β-Si3N4, Au_{Si}, spin-polarized, total moment 0 μB at charge state -1 and 1 μB at charge state -2, not the lowest-energy structure but a metastable one at charge state -1
functional: DFT-r2SCAN
remark: a lower electronic state was found; such values missed their lab check
E_rel (q = -1, from the q = -2 geometry): 0.58 eV
Huang–Rhys factor in charge state -1, starting from the geometry of charge state -2: 16
energy of the effective phonon mode at charge -1, 1D configuration coordinate for the -1/-2 transition: 26 meV
E_rel (q = -2, from the q = -1 geometry): 0.61 eV
Huang–Rhys factor in charge state -2, starting from the geometry of charge state -1: 16
energy of the effective phonon mode at charge -2, 1D configuration coordinate for the -1/-2 transition: 27 meV

diamond cubic Si, S_{Si}-B_{Si}, charge 0, spin 1/2, about C3v symmetry, nucleus: Si with 4 Si at 2.35 to 2.36 Å, 3.41 Å from the atom with the most spin, mean of 3 alike
functional: r2SCAN on HSE06 geometries
remark: probably depends on the cell's size
spin density integrated over the atom's Voronoi cell: 0.020 electrons